First-principles data

CoIrAg [#107] / PBEsol (remark: without LO-TO splitting) / highest zone-center phonon 254 cm⁻¹
ordered CaAg3Al0.5Ga1.5 [#187] / HSE06 / density of states within about 0.4 eV of the Fermi level 0.324 states/eV per atom
ZrIr2Zn [#123] / PET-OMat-S (machine-learned potential) / shear modulus (Hill average) 80.21 GPa / Young's modulus (Hill average) 212.1 GPa / elastic constant C11 272.5 GPa / elastic constant C12 149.9 GPa / elastic constant C13 163.7 GPa / elastic constant C33 291.6 GPa
Sn2C3Si3 [#35] / PBEsol / formation energy 0.6 eV per atom